transition-state theory on ωB97M-V//PBE0-D3(BJ) predicts that the gas-phase reaction ZnCl(NHiPr) → ZnHCl + HN=CMe2 (remark: not checked against measurements) has a log10 of the high-pressure rate constant in s⁻¹ (200 °C) of -5.3, a log10 of the high-pressure rate constant in s⁻¹ (300 °C) of -2.1 and a log10 of the high-pressure rate constant in s⁻¹ (400 °C) of 0.2. PBEsol on r2SCAN geometries gives W interstitial in a-TaC (relaxed from the largest voids, mean over sites) (remark: the same calculation in r2SCAN missed its lab check; a learned potential made the glass; a lower path may be missing; the glass settled further at some sites; single hops understate the barrier to diffusion) a barrier of the easiest single hop of 2.14 eV and a solution energy at the easiest hop's saddle (against bulk W) of 1.44 eV. hybrid DFT (HSE06) gives hydrogen interstitial (H_i) in a-In-Ga-Zn-O with In:Ga:Zn = 2:1:2 (161-atom sample no. 4) (remark: a learned potential made the glass; not checked against measurements; the RPA puts such levels lower in energy; corrected for the glass's own relaxation) a transition level below conduction band (+1/-1, between each charge's most stable site, counting only the hydride at -1) of -1.17 eV and a transition level below conduction band (+1/-1, between each charge's most stable site) of -0.78 eV. HSE06 + one-dimensional multiphonon theory predicts that osmium replacing silicon (Os_Si) in 4H-SiC (on the quasi-cubic site of Si, net spin 1 μB at charge +1 and 0 μB at charge 0, in a metastable form at charge 0) (remark: from an extrapolated curve; other routes probably dominate; such values missed their lab check badly, and real capture can be far faster) has a direct multiphonon capture cross-section at 300 K (hole capture at charge 0) of 2.9e-20 cm², a direct multiphonon capture cross-section at 150 K (hole capture at charge 0) of 2.9e-20 cm², a direct multiphonon capture cross-section at 450 K (hole capture at charge 0) of 4.3e-20 cm², a direct multiphonon capture coefficient at 300 K (hole capture at charge 0) of 2.6e-13 cm³/s and an activation energy of the capture cross-section near 300 K (hole capture at charge 0) of 0.01 eV. r2SCAN+rVV10//rev-vdW-DF2 predicts that *PH2 → *PH + *H over Mo(110) (remark: not checked against measurements) has a reaction energy (each species adsorbed separately) of -1.18 eV. r2SCAN with semicore states predicts that an O atom (bonded to 1 In and 2 Zn at 1.91 to 2.09 Å) in amorphous In-Ga-Zn oxide (In:Ga:Zn = 1:1:2) (defect-free, quenched sample 3) (remark: such values missed their lab check; a learned potential made the glass) has a quadrupole coupling C_Q of ¹⁷O of 4.50 MHz. harmonic transition-state theory on RPBE//rev-vdW-DF2 gives the reaction IrH(PF3)3* → Ir(PF3)3* + H* on Al/Ir-terminated IrAl(110) a log10 of the forward rate constant in s⁻¹ (200 °C) of 12.9, a log10 of the forward rate constant in s⁻¹ (300 °C) of 12.9, a log10 of the forward rate constant in s⁻¹ (400 °C) of 13.0 and a log10 of the backward rate constant in s⁻¹ (300 °C, per site at unit coverages) of 10.0. detailed balance with unit sticking on optB88-vdW//rev-vdW-DF2 gives CH4 adsorbed on Ru(0001) (remark: the same calculation in rev-vdW-DF2 missed its lab check on binding energies) a log10 of the desorption rate constant in s⁻¹ (200 °C) of 10.9, a log10 of the desorption rate constant in s⁻¹ (300 °C) of 11.1 and a log10 of the desorption rate constant in s⁻¹ (400 °C) of 11.1. transition-state theory on optB88-vdW//r2SCAN+rVV10 gives the reaction Si-H* + GeH4 → Si-GeH3* + H2 on H-passivated Si(110) with a single H bonded to every outermost Si atom (1.25 nm² cell, gas at 10 Pa) (remark: r2SCAN+rVV10 missed its lab check on sticking probabilities; an upper limit) a log10 of the net rate per site in s⁻¹, ignoring competing reactions (150 °C) of -21.9, a log10 of the net rate per site in s⁻¹, ignoring competing reactions (250 °C) of -17.3, a log10 of the net rate per site in s⁻¹, ignoring competing reactions (350 °C) of -14.1 and a log10 of the net rate per site in s⁻¹, ignoring competing reactions (450 °C) of -11.8. hybrid DFT (HSE06) gives a missing aluminum atom (v_Al) in theta-Al2O3 (charge -1, spin 1, on the Al site with 4 O at a mean 1.77 Å, about C2h symmetry) a net spin on all the Al atoms of -0.02 electrons and a net spin on all the O atoms of 2.02 electrons. r2SCAN+rVV10 predicts that the reaction MoF5* + H2 → MoHF4* + HF on methylated a-SiO2 (SiOCH model, 2.8 Si-CH3/nm², 1.4 OH/nm²) after the reaction O-H* + MoF6 → O-MoF5* + HF (1.45 nm² cell) (remark: not checked against measurements; one patch of a glass that a learned potential made; the slab may have a lower form) has an activation barrier (from the adsorbed state) of 1.56 eV, a transition-state energy (relative to the separated reactants) of 1.48 eV, a reaction energy (from the separated reactants to the adsorbed products) of 0.78 eV, a reaction energy (from the separated reactants to the separated products) of 1.38 eV and a desorption energy of the gaseous product of 0.60 eV. r2SCAN on r2SCAN+rVV10 geometries predicts that 2H-MoTe2 (P63/mmc) with Nb on 12.5% of the Mo sites (1.6×10²¹ cm⁻³) (bulk layered crystal, periodic array of neutral dopants, at the undoped r2SCAN+rVV10 lattice, no spin-orbit coupling) (remark: the same calculation in HSE06 missed its lab check; the band is ill-defined at some k-points; the sampled k-points may miss some valleys) has an optical effective mass of the holes of 1.57 m_e and a unscreened plasma energy of 1.19 eV. r2SCAN+rVV10 predicts that polar o-Hf0.5Zr0.5O2 with 6.25% of the cations replaced by Ge ((001) film at -2% biaxial strain, one quasi-random Hf15Zr15Ge2O64 cell, uniform polarization reversal with oxygen crossing the cation planes, through Pbcm) has a volume per cation site (at the transition state) of 32.06 Å³ and a theoretical band gap (at the transition state) of 4.17 eV. RPBE ΔSCF on r2SCAN+rVV10 geometries gives an F atom (bonded to C) of intact adsorbed CF on CoSi2(111) (bare, Si-Co-Si termination) (coverage 0.91 per nm²) (remark: its lab check passed, but had no case like this; at best metastable, as a reacted form is lower; a bond of the surface opens) a core-level F 1s binding energy (from the Fermi level, calibrated to one measured line) of 684.88 eV. r2SCAN+rVV10//rev-vdW-DF2 gives the reaction Rh(CH2CHCH2)* → Rh* + CH2CHCH2* on Rh(211) (remark: this method puts whole depositions too far uphill; the slab's lower magnetic state isn't used) a reaction energy (each species adsorbed separately) of -0.11 eV. RPBE gives L12 NbRu3 (remark: not checked against measurements) a Fermi surface area summed over both spins of 61.7 Å⁻², a mean Fermi velocity of 5.99 ×10⁵ m/s and a density of states at the Fermi level of 1.11 states/(eV atom). r2SCAN+rVV10 gives In-doped polar orthorhombic ZrO2 (Pca2₁) with In on 6.25% of cation sites and charge-compensating vacancies on 1.56% of O sites ((001) film at -2% biaxial strain, one quasi-random Zr30In2O63 cell) (remark: not checked against measurements) a mean static permittivity (at fixed strain) of 23.2, a static permittivity normal to the film (at fixed strain) of 26.5, a mean optical permittivity of 5.00, a static permittivity along the long axis a (at fixed strain) of 19.6, a static permittivity along b (at fixed strain) of 23.4 and a static permittivity along the polar axis c (at fixed strain) of 26.5. PBEsol ΔSCF on r2SCAN+rVV10 geometries predicts that a surface W atom (bonded to 2 H and 10 W; level with the adsorbate-free surface's top heavy atom) beside reacted PH3 (split into HP (on W) and 2 × H (on W)) on pristine W(110) (coverage 0.88 per nm²) (remark: its lab check passed, but had no case like this; other products may be lower) has a core-level W 4f7/2 binding energy (from the Fermi level, calibrated to one measured line) of 31.28 eV and a core-level W 4f7/2 binding-energy shift (relative to the substrate's own line) of -0.11 eV. LC-ωPBE-D3(BJ)/SMD//B3LYP-D4 gives the aqueous cleavage of the Ge-Ge bond of Ge(GeH3)(OH)2-GeH3 (a cluster model of germanium) by two HF (3 further explicit waters, etchant at 1 mol/L, its parts already together, associative path) (remark: this method missed its lab check; a lower path may exist; ωB97M-V's barriers for Ge and SiGe are far above those from measured etch rates) a Gibbs energy barrier at 25 °C (largest rise from the reactants or any minimum reached first) of 163.9 kJ/mol and a log10 of the Eyring rate per bond in s⁻¹ (25 °C, 1 mol/L of preassociated etchant) of -15.9. HSE06-D3//r2SCAN+rVV10 gives NH2 adsorbed on OH/H2O-terminated GaN(0001), 3 OH and 1 H2O per 4 top Ga atoms (coverage 0.95 per nm², intact) (remark: not checked against measurements; the slab has an unscreened polarization field; the surface is metastable, as it has a lower form) an adsorption energy (negative if bound) of -0.33 eV. rev-vdW-DF2 predicts that the reaction Mo(NH3)(CO)3* → Mo(NH2)(CO)3* + H* on Mo/N-terminated β-Mo2N(001) (remark: this method puts whole depositions too far uphill) has a reaction energy (each species adsorbed separately) of -0.26 eV. transition-state theory on ωB97M-V//r2SCAN+rVV10 gives the reaction Ru(CO)3(tmm·H)* + H2 → Ru(CO)2(tmm·H)(H2)* + CO on O-bound Ru(CO)3(TMM·H) complex from the reaction of Ru(TMM)(CO)3 (TMM = trimethylenemethane) with surface O-H on amorphous Ta2O5 having 4.7 OH per nm² (1.27 nm² cell, gas at 10 Pa) (remark: not checked against measurements; a lower path may exist; one patch of a glass that a learned potential made; the slab has a lower form; with estimated vibrations) a log10 of the net rate per site in s⁻¹, ignoring competing reactions (150 °C) of -9.0, a log10 of the net rate per site in s⁻¹, ignoring competing reactions (250 °C) of -6.6, a log10 of the net rate per site in s⁻¹, ignoring competing reactions (350 °C) of -4.9 and a log10 of the net rate per site in s⁻¹, ignoring competing reactions (450 °C) of -3.7. ωB97M-V/C-PCM//B3LYP-D4 gives the oxidation of the Si–Ge bond in the SiGe cluster model Si(GeH3)F2-GeH3 by H2O2 in aqueous solution (3 further explicit waters, etchant at 1 mol/L, multistep oxidation) (remark: this method missed its lab check) a Gibbs energy of the reactant complex relative to the separated reactants (25 °C) of 27.2 kJ/mol, a Gibbs energy of the first transition state relative to the separated reactants (Si-O forms and H transfer, 25 °C) of 43.1 kJ/mol, a Gibbs energy of the intermediate relative to the separated reactants (adduct, 25 °C) of 44.9 kJ/mol, a Gibbs energy of the second transition state relative to the separated reactants (Ge-O forms, Si-Ge breaks, O-O breaks and 2 H transfers, 25 °C) of 85.8 kJ/mol and a Gibbs energy of the product complex relative to the separated reactants (25 °C) of -438.1 kJ/mol. ωB97M(2)//PBE0-D3(BJ) predicts that the gas-phase reaction TaF4(NH2) → TaF3(NH2) + F has a bond dissociation enthalpy at 298 K of 605.2 kJ/mol.